First-principles data

monoclinic Ni$_{4}$Co$_{2}$Mn (Cm) was studied in PET-OMat-S (machine-learned potential), where its atomic volume equals 11 Å³ per atom.

orthorhombic ordered Y$_{2}$Au$_{3}$Si$_{0.5}$Ge$_{0.5}$ (Fmm2) was studied in PET-OMat-S (machine-learned potential), where its atomic volume equals 21 Å³ per atom.

Within DFT (r2SCAN), orthorhombic Zn$_{2}$Au$_{2}$PdNi$_{3}$ (Fmmm) is found to have an atomic volume of 13 Å³ per atom.

Within SevenNet-0 (machine-learned potential), GaAl2As3 (Pmn21) is found to have an atomic volume of 24 Å³ per atom.

Within MACE-MPA-0 (machine-learned potential), tetragonal InLiSe$_{2}$ (I4$_{1}$/amd) is found to have an atomic volume of 23 Å³ per atom.

Within PET-OMAD-S (machine-learned potential), MgV4GaC2 (P-6m2) is found to have an atomic volume of 12 Å³ per atom.

rhombohedral Zn$_{2}$CdS$_{3}$ (R3m) was studied in DFT (r2SCAN), where its atomic volume equals 21 Å³ per atom.

tetragonal PtRh$_{2}$Fe (I$\bar{4}$m2) was studied in DFT (PBEsol), where its atomic volume equals 14 Å³ per atom.

triclinic Pb$_{2}$Na$_{2}$KCl$_{8}$ (P$\bar{1}$) was studied in DFT (r2SCAN), where its atomic volume equals 30 Å³ per atom.

monoclinic Zr$_{2}$Fe$_{2}$CSi$_{2}$ (C2/m) was studied in DFT (PBEsol), where its atomic volume equals 13 Å³ per atom.

hexagonal ordered Ba$_{0.5}$Sr$_{0.5}$Ag$_{4}$Zn (P$\bar{6}$m2) was studied in MACE-MPA-0 (machine-learned potential), where its atomic volume equals 23 Å³ per atom.

Within DFT (PBEsol), Au5Cu3Ni (Fmm2) is found to have an atomic volume of 14 Å³ per atom.

Within r2SCAN+rVV10, monoclinic W$_{3}$Cr$_{2}$Sc (Cm) is found to have an atomic volume of 15 Å³ per atom.

Within DFT (PBEsol), monoclinic Al$_{3}$Nb$_{2}$ (C2/m) is found to have an atomic volume of 16 Å³ per atom.

Fe9Al8In4 (P1) was studied in DFT (r2SCAN), where its atomic volume equals 15 Å³ per atom.

La5TlSe3S (Cm) was studied in PET-MAD-S 1.6 (machine-learned potential), where its atomic volume equals 29 Å³ per atom.